Within r2SCAN+rVV10//rev-vdW-DF2, the loss of one H atom from adsorbed C2H2 to the Mo(321) surface, leaving CHC* and H* (remark: the same calculation in rev-vdW-DF2 missed its lab check) is found to have an activation barrier relative to the adsorbed reactant of 0.75 eV and a transition-state energy referenced to the vapor-phase reactant of -3.43 eV. Within rev-vdW-DF2, H loss from cyclo[C(CHCH2)CCCHCH]* to the surface, giving cyclo[C(CHCH)CCCHCH]* + H*, on Ru(10-15) (remark: this method missed its lab check) is found to have an activation barrier relative to the adsorbed reactant of 0.55 eV. the splitting of adsorbed H2 into 2 adsorbed hydrogen atoms on the rhodium (111) surface carrying 2.0 CH2CHCH2 species per square nanometer (supercell area of 1.01 nm²) was studied in RPBE//rev-vdW-DF2 (remark: it may split as it lands), where its activation barrier relative to the adsorbed reactant equals 0.01 eV.